Calculated properties

Calculations on MoF6 adsorbed on methylated amorphous SiO2 (a model of SiOCH), with 2.8 Si-CH3 and 1.4 OH per nm² (1.45 nm² cell, gas at 10 Pa) with transition-state theory on HSE06-D3(BJ)//r2SCAN+rVV10 (remark: not checked against measurements; one patch of a glass that a learned potential made; the slab may have a lower form) yield a log10 of the fractional coverage of physisorbed or chemisorbed intact molecules in equilibrium with the gas at 250 °C, not counting reactions of -7.0. Calculations on butanethiol adsorbed on W(110)-(2×1)-O (0.5 ML, threefold hollow sites) (surface cell area 1.13 nm², p = 10 Pa) with transition-state theory on optB88-vdW//r2SCAN+rVV10 (remark: not checked against measurements) yield a log10 of the fractional coverage of physisorbed or chemisorbed intact molecules in equilibrium with the gas at 250 °C, not counting reactions of -1.5. Calculations on trimethoxy(propyl)silane adsorbed on a-Si3N4 surface bearing 4.3 NH2 groups and 4.3 NH groups per nm² (surface cell area 1.16 nm², p = 10 Pa) with transition-state theory on rev-vdW-DF2//r2SCAN+rVV10 (remark: not checked against measurements; one patch of a glass that a learned potential made; the slab has a lower form) yield a log10 of the fractional coverage of physisorbed or chemisorbed intact molecules in equilibrium with the gas at 250 °C, not counting reactions of -8.6.